{"compound": "K3SrCe2O6", "space_group": "C2/m", "method": "HSE06", "largest sphere-integrated Ce moment magnitude [Bohr magnetons]": 0.87}
{"compound": "Na3FeF6", "space_group": "P21/c", "method": "HSE06", "largest sphere-integrated Fe moment magnitude [Bohr magnetons]": 4.12}
{"compound": "rhombohedral Rb2MnSnI6", "space_group": "R-3, no. 148", "method": "HSE06", "largest sphere-integrated Mn moment magnitude [Bohr magnetons]": 4.61}
{"compound": "Na2ZnMnO4", "space_group": "P2/m", "method": "HSE06", "largest sphere-integrated Mn moment magnitude [Bohr magnetons]": 2.71}